DFT results

With HSE06+D3, we obtain for perfluoromethane phase II (pressure: 4 GPa) (remark: doubtful: two programs disagree under rVV10) a theoretical energy gap of 12.58 eV.

Calculations on ordered Pb3Ge1.5Si2.5 (R3m, rhombohedral) (in the Sn6Ge3Si5 lattice) with r2SCAN yield a theoretical energy gap of 0.00 eV.